Simulation summary

When W₃Hf₃C₄Si₂ (space group P3m1, #156) is calculated with MACE-MPA-0 (machine-learned potential), the K_0 is 224 GPa.
We ran PBEsol on a film, in (0001) orientation, of Co₂Y₃ (ca. 12 Å thick, outermost yttrium exchanged for dysprosium) and found that its vacuum work function is 2.6 eV.